Computed values

r²SCAN run on amorphous Ga-Zn-O with Ga:Zn = 5:1, Ga atom (bonded to 4 O; 1.81 Å from the defect) at an O vacancy (charge +2; the missing O was bonded to 2 Ga and 1 Zn; nearest metals Ga at 1.8 Å, Zn at 2.4 Å, Ga at 2.5 Å, Ga at 3.2 Å and Ga at 3.5 Å) (remark: such values missed their lab check; a learned potential made the glass) finished: ⁷¹Ga quadrupole coupling constant (C_Q) = -27.5 MHz, ηQ = 0.51
LAK on r2SCAN geometries run on amorphous 1:4:1 indium-gallium-zinc oxide, Ga atom (bonded to 4 O; 3.45 Å from the defect) at an O vacancy holding one H (charge -1; as H on metal; the missing O was bonded to 3 Ga; nearest metals Ga at 1.6 Å, Ga at 1.7 Å, Ga at 2.1 Å, Ga at 3.4 Å and Ga at 3.5 Å) (remark: such values missed their lab check; a learned potential made the glass; metals trap two of the electrons, and in HSE06 such forms are almost never as stable as charge +1; the sign means little, as η is near 1) finished: ⁷¹Ga quadrupole coupling constant (C_Q) = 9.4 MHz
HSE06 on r2SCAN geometries run on amorphous Ga2O3, Ga atom (bonded to 4 O; 3.98 Å from the defect) at an O vacancy (charge 0; the missing O was bonded to 3 Ga; nearest metals Ga at 1.6 Å, Ga at 1.8 Å, Ga at 2.1 Å, Ga at 3.1 Å and Ga at 3.3 Å) (remark: such values missed their lab check; a learned potential made the glass) finished: ⁷¹Ga quadrupole coupling constant (C_Q) = -17.7 MHz
LAK on r2SCAN geometries run on amorphous In-Ga-O with In:Ga = 1:5, Ga atom (bonded to 5 O; 2.74 Å from the defect) at interstitial H (charge +1; as a hydroxyl; nearest metals Ga at 2.3 Å, Ga at 2.5 Å, Ga at 2.7 Å, In at 2.9 Å and In at 3.1 Å) (remark: such values missed their lab check; a learned potential made the glass) finished: ⁷¹Ga quadrupole coupling constant (C_Q) = 12.5 MHz
r²SCAN run on amorphous Ga-Zn-O with Ga:Zn = 2:1, Ga atom (bonded to 4 O; 3.25 Å from the defect) (the lower in coupling of 2 such) at an O vacancy holding two H (charge 0; as two H on metals; the missing O was bonded to 2 Ga and 1 Zn; nearest metals Ga at 2.0 Å, Zn at 2.0 Å, Ga at 2.3 Å, Ga at 3.2 Å and Ga at 3.2 Å) (remark: such values missed their lab check; a learned potential made the glass) finished: ⁷¹Ga quadrupole coupling constant (C_Q) = 7.0 MHz, ηQ = 0.24